Calculated properties

crystal; space group; case; theory; remark; result
cubic silicon carbide; F4̄3m, no. 216; beryllium on the silicon sublattice at the Si-core 90° Shockley partial dislocation, Burgers vector 1/6⟨112⟩, line along ⟨110⟩, glide plane (111), core structure: glide set, with the double-period reconstruction, one defect per 12.3 Å of line; HSE06 on r2SCAN geometries; the same calculation in r2SCAN missed its lab check in Si; "binding energy to the dislocation (positive if they attract, Fermi level at mid-gap, charge 0 at the core and -1 in the bulk) 3.06 eV; binding energy to the dislocation (positive if they attract, charge 0) 3.92 eV"
C diffusion along the Σ7 (0001) twist grain boundary in hcp Ru; -; -; RPBE; the same calculation in r2SCAN missed its lab check; "migration barrier of the interstitial C (along [3-1-20]) 1.77 eV; migration barrier of the interstitial C (along [-15-40]) 1.77 eV"
conversion of adsorbed Al(CH₃)₂Cl₂ and adsorbed RuCl₃ into adsorbed Ru(CH₃)Cl₃ and adsorbed Al(CH₃)Cl₂ on Al/Ru-terminated RuAl(110); -; -; harmonic transition-state theory on r2SCAN+rVV10//rev-vdW-DF2; "the same calculation in rev-vdW-DF2 missed its lab check on barriers; close to its periodic image, so may depend on the cell's size; only an estimate, as no saddle converged; the slab's lower magnetic state isn't used"; log10 of the backward rate constant in s⁻¹ (300 °C, per site at unit coverages) 3.2
fluorine-passivated β-Ga₂O₃(010) with 11.6 fluorine atoms per nm²; -; ligand transfer F* + Ga(NMe2)3 → NMe2* + GaF(NMe2)2, which hands NMe2 to a top Ga atom (originally bonded to 3 F and 2 O), in-plane supercell area: 1.37 nm2; HSE06-D3(BJ)//r2SCAN+rVV10; "not checked against measurements; the surface is metastable, as it has a lower form"; "adsorption energy before reaction (negative if bound) -3.70 eV; reaction energy (from the separated reactants to the separated products) -1.25 eV; reaction energy (from the separated reactants to the adsorbed products, before desorption) -3.58 eV; desorption energy of the gaseous product 2.33 eV"
reaction of Br₂ with Si(OH)₂(SiH₃)₂ in water to give SiBr(OH)₂(SiH₃) and SiH₃Br; -; non-ionized species at 1 mol·L⁻¹ in pure water, solvent not modeled explicitly; DLPNO-CCSD(T)/CBS//B3LYP-D4 plus ωB97M-V/SMD solvation; checked against only a few measurements; Gibbs energy of reaction at 25 °C -303.2 kJ/mol
TaC; Fm-3m; free-standing 1.93 nm thick (111) film, 15 atomic layers, both faces Ta-terminated, 300 K, current along [10-1]; RPBE on rescaled r2SCAN geometries; not checked against measurements; "ballistic conductance per width (Fermi level shifted by -0.2 eV) 13.9 G₀/nm; ballistic conductance per width (Fermi level shifted by -0.1 eV) 14.9 G₀/nm; ballistic conductance per width (Fermi level shifted by +0.1 eV) 12.5 G₀/nm; ballistic conductance per width (Fermi level shifted by +0.2 eV) 13.2 G₀/nm"
transition state of the first step in aqueous-phase Ge-Si cleavage of the SiGe model compound Ge(OH)₃-SiH₃ by HF plus H₃O⁺; -; "3 further explicit waters, etchant at 1 mol/L, its parts already together, associative path; at this point: Ge-F forms and 2 H transfers"; B3LYP-D4/C-PCM; -; "Ge-Si distance (bond to the leaving group) 2.388 Å; magnitude of the imaginary frequency 170 cm-1; Ge-F distance (forming bond) 2.287 Å; angle between the forming bond and the bond to the leaving group 80 degrees"
cubic platinum dialuminide; Fm3̄m, no. 225; vacancy-assisted rhenium migration, substitutional on the Al site, paired with V_Al; PBEsol on r2SCAN geometries; a structure wasn't relaxed in its final electronic state; magnetic moment of Re (at the transition state) 0 μB
V-segregated Mo(001)/TiN(001) coincidence interface; -; areal solute density 1/0.79 nm⁻², commensurate 8:9 surface cells, θ = 45°, ε(TiN) = -0.7%, -0.7%; DFT-PBEsol; "not checked against measurements; an idealized interface, with no sites tried inside the TiN"; segregation energy from a substitutional site in bulk Mo (negative if bound) (most stable site) -0.19 eV
gallium nitride; -; calcium–gallium defect pair (Ca_Ga–Gaᵢ), charge +2, atom: Ca with 6 N at 2.09 to 2.65 Å and 5 Ga at 2.48 to 2.63 Å, part of the defect; r2SCAN ΔSCF; such values missed their lab check, which had only other elements; "core-level Ca 2p binding-energy shift (relative to Ca on Ga's site at charge -1) 1.29 eV; initial-state part of the Ca 2p shift (relative to Ca on Ga's site at charge -1) 1.65 eV; final-state (screening) part of the Ca 2p shift (relative to Ca on Ga's site at charge -1) -0.36 eV"
monoclinic hafnium oxide; -; scandium–copper defect pair (Sc_Hf–Cuᵢ), lowest formation energy configuration for each q; DD-r2SCAN; not checked against measurements; "relaxation volume (charge +2, Fermi level at the valence band top) 5.5 Å³; relaxation volume (charge +2, Fermi level at the conduction band bottom) 8.0 Å³; slope of the formation energy with tensile biaxial strain in the (001) plane (charge +2, Fermi level at the valence band top) -113 meV/%; slope of the formation energy with tensile strain under uniaxial stress along [100] (charge +2, Fermi level at the valence band top) -45 meV/%"
α-cristobalite SiO2(101) with 2.4 OSiMe3 and 2.4 OH per nm²; -; reacted SF4 (split into CH3F3S (with CH3 from the slab, with no bond to the surface) and F (on Si)), coverage 0.61 per nm²; r2SCAN on r2SCAN+rVV10 geometries; "one of several forms of this termination; other products may be lower"; shift of the vacuum level by the adsorbate (relative to the adsorbate-free surface) 0.50 eV
CH₂NH₂(ads) → CH₂(ads) + NH₂(ads) on mixed-terminated (Si/Ti) Ti₅Si₃(0001); -; -; optB88-vdW//rev-vdW-DF2; "the same calculation in rev-vdW-DF2 missed its lab check; the program warned about an electronic state"; activation barrier from the adsorbed reactant 0.66 eV
aluminum nitride; -; scandium–silicon defect pair (Sc_Al–Si_Al), charge 0, spin 1/2, about C1 symmetry, nucleus: Al with 4 N at 1.87 to 1.90 Å, 5.32 Å from the atom with the most spin; DFT-HSE06; the sign means little, as η is near 1; "quadrupole coupling eQVzz/h of ²⁷Al 2.08 MHz; field-gradient asymmetry η 0.92"
amorphous Si₂N₂O whose surface holds 1.7 NH₂, 3.4 OH and 3.4 NH per nm², following adsorption of 6.8 HF per nm²; -; removal of one surface atom as SiF4(g), in-plane supercell area: 1.18 nm2; RPBE//r2SCAN+rVV10; "not checked against measurements; a rebuilt layer, which a real surface needn't reach; an upper bound; one patch of a glass that a learned potential made; the starting surface has a lower form"; removal energy (at the easiest site found, with any ligands taken from the surface) 1.29 eV
H₃PO₄-assisted hydrolysis of the Si–O bond in the SiO₂ cluster model SiF₃-OSi(OH)₂F in aqueous solution; -; 3 additional explicit H₂O, etchant at 1 mol L⁻¹, associative reaction path; PBE0-D3(BJ)/SMD//B3LYP-D4; "this method missed its lab check; rough, as its top isn't a saddle"; "Gibbs energy barrier at 25 °C (largest rise from the reactants or any minimum reached first, even off the path) 39.8 kJ/mol; log10 of the Eyring rate per bond in s⁻¹ (25 °C, 1 mol/L of etchant) 5.8"
gallium arsenide; -; antimony atom occupying a gallium lattice site, total magnetic moment 1 μB for q = +1 and 0 μB for q = 0; DFT-HSE06; such values missed their lab check; "relaxation energy (charge +1, from the geometry of charge 0) 0.19 eV; Huang Rhys factor (charge +1, from the geometry of charge 0) 21; effective phonon energy (charge +1, along the +1/0 configuration coordinate) 8 meV; relaxation energy (charge 0, from the geometry of charge +1) 0.14 eV; Huang Rhys factor (charge 0, from the geometry of charge +1) 15; effective phonon energy (charge 0, along the +1/0 configuration coordinate) 9 meV"
α-Al2O3; R-3c; Ga on Al's site next to interstitial H, net spin 0 μB at charge +1 and 1 μB at charge 0, in a metastable form at charge +1; DFT-r2SCAN; "one charge is never the lowest (negative U); from an extrapolated curve; such values missed their lab check"; relaxation energy (charge 0, from the geometry of charge +1) 4.03 eV
clean, dimerized Si₀.₅Ge₀.₅(100) with p(2x2) dimer buckling; -; "surface Ge atom (bonded to Si and 2 Ge, and to Ru of the adsorbate; 0.4 Å below the adsorbate-free surface's top heavy atom) beside intact adsorbed RuCp2, at a coverage of 0.82/nm²"; r2SCAN+rVV10; "one random arrangement of the alloy; partly dissociated, with a bond stretched by over 18%"; "bond length Ge-Si 2.42 Å; shortest bond length Ge-Ge 2.42 Å; longest bond length Ge-Ge 2.54 Å; bond length Ge-Ru (to the adsorbate) 2.57 Å"
HfSiO4; I41/amd; N migration by the vacancy mechanism, path: the lowest for long-range travel along one line, on O's site, paired with a vacancy of O, charge -1; DFT-r2SCAN; not checked against measurements; migration barrier 4.06 eV
the gas-phase dissociation SnF4(C2H4) → SnF3(C2H4) + F; -; -; CCSD(T)//ωB97X-D3(BJ); not checked against measurements; bond dissociation energy at 0 K 4.65 eV
amorphous oxide of In and Ga in the atomic ratio 2:1; -; "O atom (bonded to 2 In and 2 Ga; 3.95 Å from the defect) at interstitial H (charge +1; as a hydroxyl; nearest metals Ga at 2.5 Å, In at 2.7 Å, In at 2.8 Å, Ga at 3.1 Å and In at 3.1 Å)"; DFT-r2SCAN; "such values missed their lab check; a learned potential made the glass; includes a lasting rearrangement of the glass"; "quadrupole coupling C_Q of ¹⁷O 1.38 MHz; field-gradient asymmetry η 0.67"
amorphous oxide of In and Ga in the atomic ratio 1:5; -; "O atom (bonded to 1 In and 2 Ga; 3.88 Å from the defect) at interstitial H (charge -1; as H on metal; nearest metals In at 1.8 Å, Ga at 2.5 Å, Ga at 2.7 Å, Ga at 2.9 Å and Ga at 3.0 Å)"; DFT-r2SCAN; "such values missed their lab check; a learned potential made the glass; usually not the lowest form at this charge"; "quadrupole coupling C_Q of ¹⁷O 5.46 MHz; field-gradient asymmetry η 0.33"
ZnO; P63mc; wurtzite structure, in biaxial tension in (11-20), equal strains in the plane, free along its normal; DFT-r2SCAN; -; "strain normal to the plane (at 0.8% biaxial strain) -0.9 %; strain normal to the plane (at 2% biaxial strain) -2.2 %; strain normal to the plane (at 4% biaxial strain) -4.0 %; strain normal to the plane (at 6% biaxial strain) -5.6 %; strain normal to the plane (at 8% biaxial strain) -6.8 %; strain normal to the plane (at 10% biaxial strain) -7.7 %"